Computed values

With PET-OMAD-S (machine-learned potential), we obtain for silver gallium sulfide [P-4m2] a formation enthalpy of -0.50 eV atom⁻¹. In the lab, AgGaS2 (I-42d) shows a formation enthalpy of -302.8 kJ/mol, or -0.7846 eV/atom (298 K, EMF).
Calculations on InGaSb2 [P4/mmm] with SevenNet-0 (machine-learned potential) yield a formation enthalpy of 0.07 eV atom⁻¹.
With MACE-MPA-0 (machine-learned potential), we obtain for HgMoNSb [P3m1] a formation enthalpy of 0.49 eV atom⁻¹.
With DFT (LDA), we obtain for GeSb2Se4 [R-3m] (remark: doubtful: it includes the strain energy of another functional's geometry) a formation enthalpy of -0.05 eV atom⁻¹.